hexagonal GaN in P6₃mc, Si on Ga's site at the threading edge (a-type) dislocation, Burgers vector 1/3⟨11-20⟩, line along [0001], glide plane (1-100), core structure: 5/7 ring, one defect per 10.4 Å of line by r²SCAN (remark: not checked against measurements) → transition level above the bulk valence band (+1/0, at the core) 1.19 eV, transition level above the bulk valence band (0/-1, at the core) 1.87 eV